First-principles data

Q: What does SevenNet-l3i5 (machine-learned potential) give for monoclinic Ag₂Se₃Mo₃O₁₆ (C2) (remark: without LO-TO splitting)?
A: The highest zone-center phonon frequency is 945 cm⁻¹.

Task: estimate the DFT-PBEsol result for trigonal SrCa₂P₂ (P-3m1).
Answer: mean electron effective mass 0.70 electron masses

Q: What does r2SCAN+D4 give for BiGaO3 (Pcca) (-0.75% biaxial strain in the (010) plane)?
A: The calculated smallest direct gap is 2.489 eV.

Q: What does SCAN give for hexagonal Sc₃NiGa₂Al₃ (P-62m)?
A: The formation energy is -0.8 eV per atom.

Q: What does PET-MAD-S 1.6 (machine-learned potential) give for tetragonal BaYPt₂ (P4/mmm) (remark: without LO-TO splitting)?
A: The highest zone-center phonon frequency is 173 cm⁻¹.

Task: estimate the PET-OMAD-S (machine-learned potential) result for monoclinic Ga₆Sb₃SeS₂ (C2/m).
Answer: elastic Debye temperature 198.2 K

Q: What does PET-OMAD-S (machine-learned potential) give for La3SbTe2 (Immm)?
A: The lowest optical phonon at the zone centre (negative if imaginary) is 34.09 cm⁻¹.

Task: estimate the DFT-PBEsol result for tetragonal RbMgTlF₄ (I4mm) (+2.4% biaxial strain in the (001) plane).
Answer: lowest optical phonon at the zone centre (negative if imaginary) 42.49 cm⁻¹, mean electronic relative permittivity 2.731, long-wavelength refractive index (mean over directions) 1.653 and birefringence (extraordinary less ordinary index) -0.048

Q: What does DFT-PBEsol give for rhombohedral Cd₂Mn₅Te₇ (R3m) (remark: not the ground state)?
A: The net magnetic moment is 1.8 μB per atom.

Task: estimate the DFT-PBEsol result for rhombohedral Y₂Cu₃Si (R-3m).
Answer: calculated band gap 0.0 eV

Task: estimate the DFT (LDA) result for BaTaO3 (Pm-3m).
Answer: formation energy -3.5 eV per atom

Task: estimate the DFT-r2SCAN result for MgFeF6 (R-3).
Answer: lattice constant c 13.21 Å, density 3.340 g/cm³ and mean distance to the nearest neighbour 1.852 Å